Computed values

tetragonal Mg2Cd3S4Te in I-4m2, no. 119, Au incorporated on the Cd sublattice (Au_Cd) (next to 4 S), 1 out of 15 by MACE-MPA-0 (machine-learned potential) -> energy of substitution 1.76 eV
β-CdC2O4, B incorporated on the C sublattice (B_C), 1 out of 8 by HSE06 -> energy of substitution -0.34 eV
SrPdRhGe2 in P4/nmm, neutral N interstitial, 30-atom cell, from the pure elements by SG4 (remark: doubtful: it includes the strain energy of another functional's geometry) -> E_f 0.83 eV
(110) monoclinic Ni2P2O7 surface in C2/m, no. 12, film thickness 14.9 Å by PBEsol+DMFT (remark: not the ground state) -> highest long-lived on-site d-electron moment in the paramagnetic (PM) phase 1.912 μ_B, highest instantaneous on-site magnetic moment of the d electrons 1.935 μ_B
trigonal Ti3VC2Sb2 in P3m1, no. 156 by r2SCAN -> ΔE_f -0.71 eV per atom
NbV4Mn5 in P4/mmm by PBEsol (remark: without LO-TO splitting) -> highest phonon wavenumber at q = 0 (without LO–TO splitting) 382 cm-1
monoclinic CaAuBiSe3 in P21/m, no. 11 by PET-OMAD-S (machine-learned potential) -> lowest zone-centre optic mode frequency (negative when imaginary) 15.72 cm-1
delafossite CuAlO2 in R-3m, no. 166, Bi incorporated on the Cu sublattice (Bi_Cu), 1 out of 13 by r2SCAN+D3(BJ) (remark: doubtful: it includes the strain energy of another functional's geometry) -> energy of substitution 1.79 eV